CO2 phase III, at 1 GPa by HSE06+D3 (remark: doubtful: two programs disagree under rVV10) => lattice constant b 4.797 Å, change in volume -9.454 %